α-cristobalite SiO2(101) with 4.9 Si-H per nm², etch step (*O)3SiH + HF(g) + NH3(g) → (*O)3SiF + H2(g) + NH3(g) (HF replacing H, with NH3 as the proton's relay), simulation box with 1.63 nm² in-plane area by r2SCAN+rVV10 => zero-point correction to the co-adsorption energy of both molecules before reaction 0.15 eV, zero-point correction to the reaction energy (from the separated reactants to the separated products) -0.14 eV
Si(100)-(2×1):H with one H on each dimer atom, etch step (*Ge)2(*GeH)SiF + HF(g) + H2O(g) → (*Ge)(*GeH)SiF2 + *GeH + H2O(g) (HF breaking the Si-Ge back bond, with H2O as the proton's relay; Ge in place of three of the site's Si neighbours), periodic surface cell, 1.18 nm² in area by r2SCAN+rVV10 => zero-point correction to the co-adsorption energy of both molecules before reaction 0.18 eV, zero-point correction to the reaction energy (from the separated reactants to the separated products) 0.01 eV
Si3N4(10-10) (β phase) covered by NH2 at 4.5 per nm² and NH at 4.5 per nm², etch step (*N)2SiF2 + HF(g) + NH3(g) → (*N)SiF3 + *NH + NH3(g) (HF breaking the Si-N back bond, with NH3 as the proton's relay; once the site has reacted with 1 HF), periodic surface cell, 1.32 nm² in area by r2SCAN+rVV10 => zero-point correction to the co-adsorption energy of both molecules before reaction 0.15 eV, zero-point correction to the reaction energy (from the separated reactants to the separated products) 0.12 eV
hydrogen-terminated germanium (111) with one Ge-H bond per top-layer atom, etch step (*Ge)SiI3 + HF(g) + H2O(g) → *GeH + H2O(g) + SiI3F(g) (HF breaking the last Si-Ge back bond, with H2O as the proton's relay), simulation box with 1.25 nm² in-plane area by r2SCAN+rVV10 => zero-point correction to the co-adsorption energy of both molecules before reaction 0.15 eV, zero-point correction to the reaction energy (from the separated reactants to the separated products) 0.01 eV
GaN(0001), with three Cl for every four top Ga atoms, etch step *GaCl + *N + HF(g) + HF(g) → *GaCl-F + *N-H + HF(g) (HF splitting its H-F bond over GaCl and N, with a second HF as the proton's relay), N site with initial N–Ga bond lengths of 1.93, 1.94, 1.95 and 1.98 Å, cell area 1.05 nm² by r2SCAN+rVV10 (remark: other bonds change too; the polar slab has an unscreened field) => zero-point correction to the co-adsorption energy of both molecules before reaction 0.08 eV
hydroxylated monoclinic HfO2(-111), OH_t = 2.3 nm⁻² and OH_br = 2.3 nm⁻² (t = terminal, br = bridging), etch step *Hf + *OH + HCl(g) + H2O(g) → *Hf-Cl + H2O(g) + H2O(g) (HCl turning OH into H2O, with H2O as the proton's relay), periodic surface cell, 1.31 nm² in area by r2SCAN+rVV10 => zero-point correction to the co-adsorption energy of both molecules before reaction 0.15 eV, zero-point correction to the reaction energy (from the separated reactants to the separated products) 0.05 eV